Calculated properties

With r2SCAN+U, we obtain for KNp6O18 (P1) a K 3p orbital occupancy per atom of 6.0, a centre of gravity of the occupied K 3p states with respect to the top of the valence band of -12.59 eV, a Np 6d orbital occupancy per atom of 1.5, a centre of gravity of the occupied Np 6d states with respect to the top of the valence band of -3.75 eV, a Np 5f orbital occupancy per atom of 3.6 and a centre of gravity of the occupied Np 5f states with respect to the top of the valence band of -1.87 eV. Calculations on Y4Co2In5 (P2/m) with r2SCAN meta-GGA yield an In 5p orbital occupancy per atom of 2.2 and an In 5p-band center vs. EF (occupied states) of -2.31 eV. With r2SCAN meta-GGA, we obtain for LaRhIn (P21/m) a La 5d orbital occupancy per atom of 2.1, a La 5d-band center vs. EF (occupied states) of -2.32 eV, a La 4f orbital occupancy per atom of 0.2, a La 4f-band center vs. EF (occupied states) of -1.61 eV, a Rh 4d orbital occupancy per atom of 8.4 and a Rh 4d-band center vs. EF (occupied states) of -2.20 eV. With r2SCAN meta-GGA, we obtain for YFe2Co (R-3m) an Y 4d orbital occupancy per atom of 2.4, an Y 4d-band center vs. EF (occupied states) of -2.19 eV, a Fe 3d orbital occupancy per atom of 6.7, a Fe 3d-band center vs. EF (occupied states) of -2.66 eV, a Co 3d orbital occupancy per atom of 7.8 and a Co 3d-band center vs. EF (occupied states) of -2.53 eV. With r2SCAN meta-GGA, we obtain for CaAsP (Cc) an As 4s orbital occupancy per atom of 1.7, a centre of gravity of the occupied As 4s states with respect to the top of the valence band of -11.12 eV, an As 4p orbital occupancy per atom of 3.8, a centre of gravity of the occupied As 4p states with respect to the top of the valence band of -3.44 eV, a P 3p orbital occupancy per atom of 3.9 and a centre of gravity of the occupied P 3p states with respect to the top of the valence band of -3.32 eV. With r2SCAN meta-GGA, we obtain for TiCrPd6 (P4/mmm) a Ti 3d orbital occupancy per atom of 2.6, a Ti 3d-band center vs. EF (occupied states) of -2.58 eV, a Cr 3d orbital occupancy per atom of 4.8, a Cr 3d-band center vs. EF (occupied states) of -1.61 eV, a Pd 4d orbital occupancy per atom of 9.3 and a Pd 4d-band center vs. EF (occupied states) of -2.95 eV. Calculations on BaNi5Ga3 (Cmcm) with r2SCAN meta-GGA yield a Ga 4p orbital occupancy per atom of 2.5 and a Ga 4p-band center vs. EF (occupied states) of -2.99 eV. With r2SCAN+U, we obtain for CaMnSnO4 (Imma) an O 2p orbital occupancy per atom of 5.2 and a centre of gravity of the occupied O 2p states with respect to the top of the valence band of -3.75 eV. Calculations on KLa5V2O13 (C2/m) with r2SCAN meta-GGA yield a K 3p orbital occupancy per atom of 5.9, a centre of gravity of the occupied K 3p states with respect to the top of the valence band of -12.27 eV, a La 5d orbital occupancy per atom of 1.1, a centre of gravity of the occupied La 5d states with respect to the top of the valence band of -1.99 eV, a La 4f orbital occupancy per atom of 0.2 and a centre of gravity of the occupied La 4f states with respect to the top of the valence band of -1.04 eV. With r2SCAN+rVV10, we obtain for Ba3Pa2PuAs6 (C2/m) a Ba 5p orbital occupancy per atom of 6.0, a Ba 5p-band center vs. EF (occupied states) of -13.74 eV, a Pa 6d orbital occupancy per atom of 2.9, a Pa 5f orbital occupancy per atom of 1.6, a Pa 5f-band center vs. EF (occupied states) of -1.62 eV and a Pu 6d orbital occupancy per atom of 2.2. Calculations on Pb2Pd(SeO3)2Cl2 (P21/c) with r2SCAN meta-GGA yield a Pb 6s orbital occupancy per atom of 1.9, a centre of gravity of the occupied Pb 6s states with respect to the top of the valence band of -5.89 eV, a Pb 6p orbital occupancy per atom of 0.9, a centre of gravity of the occupied Pb 6p states with respect to the top of the valence band of -3.51 eV, a Pd 4d orbital occupancy per atom of 8.7 and a centre of gravity of the occupied Pd 4d states with respect to the top of the valence band of -1.64 eV. With r2SCAN+rVV10, we obtain for C6H16Cl2CuN8O2S2 (P21/c) a N 2p orbital occupancy per atom of 3.4, a centre of gravity of the occupied N 2p states with respect to the top of the valence band of -6.37 eV, a H 1s orbital occupancy per atom of 0.5, a centre of gravity of the occupied H 1s states with respect to the top of the valence band of -6.72 eV, a S 3p orbital occupancy per atom of 4.3 and a centre of gravity of the occupied S 3p states with respect to the top of the valence band of -2.32 eV. With r2SCAN meta-GGA, we obtain for TiRuRh6 (P4/mmm) a Ti 3d orbital occupancy per atom of 2.7, a Ti 3d-band center vs. EF (occupied states) of -2.56 eV, a Ru 4d orbital occupancy per atom of 7.1, a Ru 4d-band center vs. EF (occupied states) of -3.25 eV, a Rh 4d orbital occupancy per atom of 8.2 and a Rh 4d-band center vs. EF (occupied states) of -3.11 eV. Calculations on BaSr2Mg2 (P4/mbm) with r2SCAN meta-GGA yield a Ba 5p orbital occupancy per atom of 6.0 and a Ba 5p-band center vs. EF (occupied states) of -14.55 eV. Calculations on strontium niobium oxynitride (SrNbO2N) (Ima2) with r2SCAN meta-GGA yield a Nb 4d orbital occupancy per atom of 2.7, a centre of gravity of the occupied Nb 4d states with respect to the top of the valence band of -4.31 eV, an O 2p orbital occupancy per atom of 5.0, a centre of gravity of the occupied O 2p states with respect to the top of the valence band of -3.62 eV, a N 2p orbital occupancy per atom of 4.2 and a centre of gravity of the occupied N 2p states with respect to the top of the valence band of -2.45 eV. With r2SCAN meta-GGA, we obtain for theta-Ni2Si (P63/mmc) a Ni 3d orbital occupancy per atom of 8.9, a Ni 3d-band center vs. EF (occupied states) of -2.43 eV, a Si 3p orbital occupancy per atom of 3.1 and a Si 3p-band center vs. EF (occupied states) of -5.04 eV. Calculations on ScSn3 (Cmcm) with r2SCAN meta-GGA yield a Sc 3d orbital occupancy per atom of 2.0, a Sc 3d-band center vs. EF (occupied states) of -1.74 eV, a Sn 5s orbital occupancy per atom of 1.5, a Sn 5s-band center vs. EF (occupied states) of -7.28 eV, a Sn 5p orbital occupancy per atom of 2.7 and a Sn 5p-band center vs. EF (occupied states) of -3.10 eV. With r2SCAN meta-GGA, we obtain for Mn2FeCuN (P4/mmm) a Mn 3d orbital occupancy per atom of 5.6, a Mn 3d-band center vs. EF (occupied states) of -2.77 eV, a Fe 3d orbital occupancy per atom of 6.6, a Fe 3d-band center vs. EF (occupied states) of -2.68 eV, a Cu 3d orbital occupancy per atom of 9.7 and a Cu 3d-band center vs. EF (occupied states) of -3.04 eV. With r2SCAN meta-GGA, we obtain for Ti8Zn (I4/mmm) a Ti 3d orbital occupancy per atom of 3.0, a Ti 3d-band center vs. EF (occupied states) of -1.18 eV, a Zn 3d orbital occupancy per atom of 9.9 and a Zn 3d-band center vs. EF (occupied states) of -6.96 eV. With r2SCAN meta-GGA, we obtain for Li4MgGe2S7 (Cc) a Ge 4s orbital occupancy per atom of 1.2, a centre of gravity of the occupied Ge 4s states with respect to the top of the valence band of -9.51 eV, a Ge 4p orbital occupancy per atom of 2.2, a S 3p orbital occupancy per atom of 4.9 and a centre of gravity of the occupied S 3p states with respect to the top of the valence band of -1.64 eV. With r2SCAN+rVV10, we obtain for C10H21NO7 (P21) a N 2p orbital occupancy per atom of 3.8 and a centre of gravity of the occupied N 2p states with respect to the top of the valence band of -5.26 eV. Calculations on SbO2H5Cl6 (C2/c) with r2SCAN+rVV10 yield a H 1s orbital occupancy per atom of 0.4, a centre of gravity of the occupied H 1s states with respect to the top of the valence band of -7.74 eV, a Cl 3p orbital occupancy per atom of 5.4 and a centre of gravity of the occupied Cl 3p states with respect to the top of the valence band of -1.39 eV. Calculations on calcium heptafluorotantalate (CaTaF7) (P21/m) with r2SCAN meta-GGA yield a Ta 5d orbital occupancy per atom of 2.0, a centre of gravity of the occupied Ta 5d states with respect to the top of the valence band of -3.78 eV, a F 2p orbital occupancy per atom of 5.6 and a centre of gravity of the occupied F 2p states with respect to the top of the valence band of -1.98 eV. With r2SCAN meta-GGA, we obtain for La8Co2N (C2/m) a La 5d orbital occupancy per atom of 2.2, a La 5d-band center vs. EF (occupied states) of -1.36 eV, a La 4f orbital occupancy per atom of 0.2, a La 4f-band center vs. EF (occupied states) of -1.30 eV, a Co 3d orbital occupancy per atom of 7.9 and a Co 3d-band center vs. EF (occupied states) of -1.58 eV.